Task: estimate the r2SCAN result for an O atom (bonded to 2 In and 1 Ga; 2.94 Å from the defect) at an O vacancy holding two H (charge +2; as one H on metal and a hydroxyl; the missing O was bonded to 1 In, 1 Ga and 1 Zn; nearest metals Ga at 1.8 Å, In at 2.1 Å, Zn at 2.6 Å, Ga at 3.1 Å and Zn at 3.8 Å) in a-InGaZnO4 at a low density of 4.75 g/cm³ (remark: such values missed their lab check; a learned potential made the glass).
Answer: ¹⁷O QCC (C_Q) 5.31 MHz and asymmetry parameter of the nuclear quadrupole interaction 0.76

Q: What does ωB97M-V/SMD//B3LYP-D4 with no outer waters give for the aqueous conversion of [Sr(C6H5O7)(H2O)5]⁻ (dodecahedral, singlet, ligand bound by 1 alcohol OH and 2 carboxyl O, protonated at coordinated alcohol O) to [Sr(C6H5O7)(H2O)6]⁻ (square antiprismatic, singlet, ligand bound by 2 carboxyl O, protonated at alcohol O) (balanced by liquid water; ligand, in any protonation state: citrate) (remark: not checked against measurements)?
A: The standard Gibbs free energy change at 25 °C is 14.7 kJ mol⁻¹.

Q: What does PBEsol give for the band of the C-C stretch of CH3 bonded to C (mixed with the wag of CH2 bonded to C and Si; one mode per cell) at the reacting site after the step Si-H* + Si(nPr)(OMe)3 → Si-Si(nPr)(OMe)2* + MeOH on hydrogen-terminated silicon (100)-(2×1) with one hydrogen atom at each end of every dimer (1.2 nm² supercell) (remark: the product may have lower forms)?
A: The average length of the stretching bonds is 1.520 Å.

Task: estimate the ωB97M-V without VV10//ωB97X-D3(BJ) result for gaseous BMe2(NMe3) (name: dimethyl(trimethylamine)boron) (remark: not checked against measurements).
Answer: isotropic static electronic polarizability 15.2 Å³

Task: estimate the r2SCAN result for the 11 non-hydroxyl O atoms (those within 4 Å of the defect) at interstitial H (charge -1; as a hydroxyl; nearest metals Zn at 2.5 Å, Ga at 2.6 Å, Zn at 2.6 Å, Zn at 2.6 Å and Zn at 2.6 Å) in a-GaZnO (Ga:Zn = 1:1) (remark: not checked against measurements; a learned potential made the glass; it may ionize in a larger cell; metals trap two of the electrons, and in HSE06 such forms are almost never as stable as charge +1; includes a lasting rearrangement of the glass; without the cell's charged background, about 0.2 eV higher per unit of positive charge).
Answer: mean O 1s binding energy shift in the initial-state approximation, relative to the same atoms without the defect -0.03 eV

Q: What does CCSD(T)//ωB97X-D3(BJ) give for gaseous Si2HCl5 (name: pentachlorodisilane)?
A: The vertical ionization potential is 10.61 eV, the AIE is 9.76 eV and the adiabatic electron affinity (EA_a) is 0.99 eV.

Q: What does LAK on r2SCAN geometries give for heavily niobium-doped In2O3 (Ia-3) with 6.25% indium-site substitution (1.9×10²¹ cm⁻³) (periodically repeated neutral dopants, site with 6 O neighbors and point symmetry 2, r2SCAN lattice constants of the pristine host, no SOC) (remark: not checked against measurements; another form is close in energy, and other methods may prefer it)?
A: The height of the Fermi level above the conduction band bottom for rigid-band doping of the pure crystal to the same free-electron density is 1.654 eV and the density of states at the Fermi energy for a rigid-band model of the pristine host with equal electron density is 2.4e+21 per eV per cm³.

Q: What does optB88-vdW//r2SCAN+rVV10 give for the reaction Ru(tmm)(CO)3 → Ru(tmm)(CO)2* + CO* (Ru(tmm)(CO)3 = tricarbonyl(trimethylenemethane)ruthenium) at a full inhibitor layer of methanethiol (bound by MeSH → CH3S* + ½ H2; 6.3 per nm²), less one molecule per cell, on clean Ru(0001) (1.57 nm² surface unit cell) (remark: not checked against measurements; a spectator ligand has slipped on or left its metal; the inhibitors move aside, over an unknown barrier)?
A: The energy of the adsorbed products relative to the separated reactants is -1.22 eV.